Calculated properties

According to r2SCAN+rVV10, cubic iron(110) on a cubic niobium iron antimonide (110) substrate has a minimum interfacial distance of 2.44 Å and an interface dipole barrier of 0.72 eV.
According to r2SCAN+rVV10, Pb(111) on LaScO3(100) (orthorhombic perovskite structure) (remark: this method failed a lab check: a work of adhesion's change between two substrates) has a work of interfacial separation per unit area of 0.67 J/m2, an interfacial work of adhesion (bounded above by 2γ of the metal) of 0.67 J/m2 and a contact angle of 64 degrees.
According to r2SCAN+rVV10, the cubic zinc telluride (110)/tetragonal copper indium telluride (110) heterojunction has a valence band offset (ZnTe relative to CuInTe₂) of -0.52 eV.
According to r2SCAN, HfSn on InGaP2(001) has an interfacial energy per unit area (γ_int) of -0.04 J/m2.
At the r2SCAN+rVV10 with HSE06 band edges level, the hexagonal molybdenum diselenide (0001)/hexagonal boron nitride (0001) heterojunction shows a valence band offset (MoSe₂ relative to BN) of 1.43 eV and a conduction band offset (MoSe₂ relative to BN) of -2.69 eV.
At the r2SCAN+rVV10 level, orthorhombic dimolybdenum carbide (010) on a tetragonal Ba₂ZrO₄(110) substrate (remark: this method failed a lab check: work of separation) shows an interface separation energy of 1.71 J/m2.
At the r2SCAN+rVV10 with HSE06 band edges level, the cubic LaMg₂(111)/rhombohedral molybdenum disulfide (0001) interface (remark: this method failed a lab check: a barrier's change between two metals on one substrate) shows a Schottky barrier Φ_n of 0.46 eV and a Schottky barrier Φ_p of 0.95 eV.
According to r2SCAN+rVV10 with HSE06 band edges, the rhombohedral molybdenum disulfide (0001)/cubic lithium fluoride (100) heterojunction has a valence band offset (MoS₂ relative to LiF) of 3.62 eV and a conduction band offset (MoS₂ relative to LiF) of -6.82 eV.